| compound | space group | case | functional | remark | result |
|---|---|---|---|---|---|
| intermetallic MgPtPdSn | F4̄3m, cubic | on the lattice of MgPtPdAl | DFT-r2SCAN | - | mean density of states in a window of roughly ±0.2 eV centred on EF 0.300 states/eV per atom; ⟨vF⟩ 10.80 10⁵ m/s; Drude plasma energy ħω_p averaged over directions 8.042 eV; mean ρ0 × λ over crystal directions 8.471 10⁻¹⁶ Ω m² |
| Li4TiSnN4 | C2/m | - | MACE-MPA-0 (machine-learned potential) | - | compression modulus 113 GPa |
| TiSi₃C₄ | Pmm2, orthorhombic | - | DFT-r2SCAN | - | length of lattice vector a 3.126 Å; b 6.321 Å; c-axis lattice parameter 4.460 Å; mass density 3.395 g/cm^3; average distance from each atom to its closest neighbor 1.904 Å; minimum first-shell coordination distance d_min of Ti 2.007 Å |
| rhombohedral La₂MnNiO₆ | R3̄, rhombohedral | - | DFT-PBEsol | - | length of lattice vector a 5.466 Å; c-axis lattice parameter 13.05 Å; mass density 7.192 g/cm^3; average distance from each atom to its closest neighbor 2.010 Å |
| silver mercury aluminum telluride (AgHgAlTe₃) | Cm, monoclinic | - | DFT-HSE06 | - | calculated min. direct gap 0.911 eV |
| Ta3CrMo2 | P4/mmm | on the lattice of Ta3WMo2 | DFT-r2SCAN | without LO-TO splitting | top zone-centre optical mode 249 cm-1 |
| Al4PAs2Sb | I-4 | - | DFT-r2SCAN | - | average electron effective mass 0.29 m₀ |
| Ge₄SF₆ | R3, rhombohedral | - | rVV10 | - | average electron effective mass 0.90 m₀ |
| calcium cadmium oxide (CaCdO₂) | P4/mmm, tetragonal | - | r2SCAN+D3(BJ) | - | excess enthalpy over a mechanical mixture of Fm3̄m CaO and Fm3̄m CdO -13.74 meV atom⁻¹ |
| SrAu2Cd | R-3m | - | DFT-PBEsol | - | ρλ figure of merit for basal-plane transport 11.03 10⁻¹⁶ Ω m²; isotropic Poisson ratio (VRH) 0.312; longitudinal sound velocity vl (polycrystalline) 2.860 km/s; transverse elastic wave velocity in the polycrystal 1.496 km/s; Debye temperature ΘD from the average sound velocity 172.3 K |
| HfSn₂Se₅Te | Cm, monoclinic | - | r2SCAN+rVV10 | - | mass density 6.304 g/cm^3; average distance from each atom to its closest neighbor 2.701 Å; length of lattice vector a 14.54 Å; b 3.784 Å; c-axis lattice parameter 9.312 Å; β angle of the conventional unit cell 105.2 deg |
| ZrTeS₄ | P2/m, monoclinic | +1.8% shear strain between [100] and [010] | HSE06+D3 | - | wavenumber of the lowest-lying optical phonon at the Brillouin zone centre (negative if imaginary) -60.17 cm-1 |